Simulation summary

When the rhodium cobalt silicide Rh2CoSi in I4/mmm is calculated with DFT (PBEsol), the orbital contribution to the magnetic moment of the most magnetic element is 0.104 Bohr magnetons, the VRH shear modulus G is 90.09 GPa, the modulus of elasticity (Hill average) is 241.6 GPa, the c11 is 314.9 GPa, the c12 is 211.3 GPa and the c13 is 222.8 GPa.
When the copper palladium antimonide CuPd6Sb2 in P-62m is calculated with r2SCAN meta-GGA, the density ρ is 10.74 g cm⁻³, the mean nearest-neighbour distance is 2.627 Å, the a-axis length is 7.196 Å, the cell parameter along the c axis is 3.260 Å and the average distance from the Pd site to its first coordination shell is 2.838 Å.
We ran DFT (PBEsol) on Pb7Si2C3 in P3m1 and found that its formation energy per atom is 0.75 eV atom⁻¹.
When BaAu2Si in P63/mmc is calculated with PET-OMAD-S (machine-learned potential), the lowest zone-center optical phonon frequency (negative if imaginary) is 32.53 1/cm.
When C2N2Se3 in Pnma (lattice parameters set to C2N2S3 values) is calculated with r2SCAN+D3(BJ), the VRH shear modulus G is 10.25 GPa, the modulus of elasticity (Hill average) is 27.19 GPa and the isotropic Poisson ratio (VRH) is 0.326.
We ran r2SCAN meta-GGA on LiScNbCoCu2Al3 in Pm and found that its V/N is 15.1 Å³/atom.
We ran DFT-LDA on In2ZrCl6 in P-31m (at 4.5 GPa) and found that its V/N is 23.9 Å³/atom.
We ran r2SCAN+D3(BJ) on SO2 in Fm-3m and found that its relative energy vs. the Aea2 polymorph is 1688 meV per atom.
We ran DD-RSH-CAM on the strontium magnesium iron oxide Sr3MgFe2O9 in P-3m1 ((0001) biaxial strain, ε = -4.5%) and found that its calculated electronic band gap is 0.63 eV.
When the Ta-Co compound Ta2Co in I4/mcm (uniaxial ε_[110] = +3%, ε⊥ = 0) is calculated with DFT (PBEsol), the strain energy is 13.80 meV per atom and the σ (uniaxial, tension positive) is 9.509 GPa.
When Sn3Si5C6Ge2 in P3m1 (+1.6% biaxial strain in the (0001) plane) is calculated with vdW-DF-cx, the calculated electronic band gap is 0.00 eV.
When the rubidium silver gold hydride Rb2AgAuH6 in I4/mmm is calculated with DFT (PBEsol), the c33 is 30.52 GPa, the c44 is 14.92 GPa, the isotropic Poisson ratio (VRH) is 0.224, the isotropic aggregate VP is 2.529 km/s, the polycrystalline shear wave velocity is 1.508 km/s and the Debye temperature from elastic wave velocities is 201.1 K.